First-principles data

Q: What does DFT-PBEsol give for CoHgC4N4Se3S in P1 (on the lattice of CdHgC4N4Se3S)?
A: The magnetization M is 0.2 μ_B/atom.

Task: estimate the DFT-PBEsol result for ZrVNb2 in Imm2.
Answer: average volume per atom 17 A^3/atom

Q: What does TASK give for Cs2MgZnSTe2 in Cm?
A: The calculated E_g (direct) is 3.546 eV.

Q: What does AM05 give for Ti3InN in Pm-3m (+4.5% uniaxial strain along [001]) (remark: without LO-TO splitting)?
A: The highest-frequency Γ mode without LO–TO splitting is 635 cm^-1.

Q: What does PBEsol+D3 give for antiperovskite Sr3SnO in Pm-3m (+0.8% uniaxial strain along [001])?
A: The average volume per atom is 26 A^3/atom.

Q: What does DFT-PBEsol give for YAgS2 in P3m1?
A: The static ε_r is 14.

Task: estimate the HISS result for MgVO3 in Cmcm (-2% uniaxial strain along [001]).
Answer: calculated VBM–CBM gap 5.6 eV

Q: What does r2SCAN-L give for MgCd5Se4Te2 in P3m1?
A: The calculated VBM–CBM gap is 0.6 eV.

Q: What does PET-OMat-S (machine-learned potential) give for Ga2PdCaGe in I4mm?
A: The K_0 is 70 GPa.

Task: estimate the DFT-PBEsol result for CuAlCo3W in I4/mmm.
Answer: average DOS within approximately ±0.4 eV of the Fermi level 0.987 states/eV per atom, spin polarization ratio near the Fermi energy -20.92 %, isotropic shear modulus μ (Hill approximation) 106.1 GPa, Young's modulus E in the Hill approximation 274.2 GPa, ω_max(Γ) of the simulation cell 350.4 cm^-1 and maximum site-projected spin moment 0.609 μ_B

Task: estimate the HISS result for Au2Ca4AsP in P2/m.
Answer: CBM effective mass 0.23 m_e

Q: What does optB88-vdW give for Ca2Au2AsBi in P3m1?
A: The average DOS within approximately ±0.2 eV of the Fermi level is 0.133 states/eV per atom.

Task: estimate the DFT (r2SCAN) result for Ag2V in P6/mmm (remark: not the ground state; doubtful).
Answer: mass per unit volume 9.260 g/cm^3, mean nearest-neighbor separation 2.615 Å, length of lattice vector a 4.595 Å, lattice constant c 2.615 Å and average distance from the Ag site to its 11 nearest neighbors 2.812 Å

Task: estimate the rVV10 result for ZrSeTe in P-3m1 (remark: without LO-TO splitting).
Answer: highest-frequency Γ mode without LO–TO splitting 232 cm^-1

Task: estimate the DFT (LDA) result for AuCoSr2P in P4/mmm.
Answer: average DOS within approximately ±0.2 eV of the Fermi level 0.533 states/eV per atom

Q: What does PET-MAD-S 1.6 (machine-learned potential) give for HfFeIrIn in F-43m (+1.2% biaxial strain in the (110) plane)?
A: The lowest Γ-point phonon frequency excluding acoustic modes (imaginary reported as negative) is 154.3 cm^-1.

Task: estimate the DFT (r2SCAN) result for NbYSe4 in C2/c ((010) in-plane biaxial strain of -1%).
Answer: distance from Nb to its farthest first-shell neighbor 2.717 Å and (010) out-of-plane strain 0.912 %

Task: estimate the r2SCAN+D3(BJ) result for Ba3Sb2O8 in R-3m.
Answer: lowest Γ-point phonon frequency excluding acoustic modes (imaginary reported as negative) -44.66 cm^-1, average electronic part of the relative permittivity 3.504, polarization-averaged long-wavelength refractive index 1.872 and Δn (n_e − n_o) 0.046

Task: estimate the WC result for BiIn in P4/nmm (applied [100]–[001] shear of +0.75%).
Answer: average DOS within approximately ±0.2 eV of the Fermi level 0.272 states/eV per atom and avg. Fermi velocity v_F 6.580 10⁵ m/s

Task: estimate the DFT (r2SCAN) result for CuAl2Se3I in Cm (at 8 GPa).
Answer: static ε_r 8

Q: What does rev-vdW-DF2 give for Zr2HfN in Immm?
A: The average DOS within approximately ±0.2 eV of the Fermi level is 0.571 states/eV per atom and the avg. Fermi velocity v_F is 3.707 10⁵ m/s.

Q: What does MACE-MPA-0 (machine-learned potential) give for BiNa2KBr6 in R3?
A: The average volume per atom is 36 A^3/atom.

Q: What does BEEF-vdW give for Hf2Se4IBr3 in P1?
A: The CBM effective mass is 0.92 m_e.

Q: What does DFT (r2SCAN) give for ZnO in P6_3mc ((11-20) in-plane biaxial strain of +1%)?
A: The elastic strain energy is 1.449 meV/atom and the average in-plane stress (σ_xx + σ_yy)/2 (tensile > 0) is 1.997 GPa.